[r2SCAN meta-GGA] orthorhombic Ho2Ni3Ga5 (Cmc2_1): density = 8.89 g/cm³, energy above competing phases = 48 meV/atom, states at Fermi level = 0.42 per eV per atom
[r2SCAN meta-GGA] rhombohedral Sc17B36Te (R-3m): density = 3.89 g/cm³, energy above competing phases = 79 meV/atom, cohesive energy = 6.22 eV/atom, states at Fermi level = 0.23 per eV per atom
[r2SCAN meta-GGA] hexagonal Co3GeSi2 (P6/mmm): density = 6.73 g/cm³, energy above competing phases = 98 meV/atom, cohesive energy = 4.80 eV/atom, states at Fermi level = 0.29 per eV per atom
[r2SCAN meta-GGA] orthorhombic RbVO3 (Pbcm): density = 3.56 g/cm³, energy above competing phases = -20 meV/atom, cohesive energy = 5.33 eV/atom
[r2SCAN meta-GGA] monoclinic CuBe35Se36 (Cm): density = 4.07 g/cm³, energy above competing phases = 90 meV/atom, cohesive energy = 3.99 eV/atom
[r2SCAN meta-GGA] carlfriesite (CaTe3O8): density = 5.65 g/cm³, energy above competing phases = -29 meV/atom, cohesive energy = 4.17 eV/atom; vs expt.: density = 5.699 g/cm³ (carlfriesite, calculated from cell, X-ray)
[GGA-PBEsol] zinc-blende InP (F-43m): density = 4.77 g/cm³, energy above competing phases = -143 meV/atom; vs expt.: density = 4.78 g/cm³ (zincblende)
[r2SCAN meta-GGA] Pd5Sn2 (Ibam): density = 10.88 g/cm³, energy above competing phases = 16 meV/atom, cohesive energy = 4.36 eV/atom, states at Fermi level = 0.41 per eV per atom
[r2SCAN meta-GGA] triclinic Zn16NbSi15O48 (P1): density = 4.33 g/cm³, energy above competing phases = 52 meV/atom, cohesive energy = 5.39 eV/atom
[r2SCAN meta-GGA] tetragonal CrNb7Si8O32 (I-42m): density = 4.74 g/cm³, energy above competing phases = 108 meV/atom, cohesive energy = 6.47 eV/atom, states at Fermi level = 0.22 per eV per atom
[r2SCAN+rVV10] orthorhombic Ca3Au2Bi2 (Cmmm): density = 8.37 g/cm³, energy above competing phases = 32 meV/atom, cohesive energy = 3.61 eV/atom, states at Fermi level = 0.30 per eV per atom
[r2SCANh] Sr8Hf7TiN16 (C2/m): density = 8.21 g/cm³, energy above competing phases = 55 meV/atom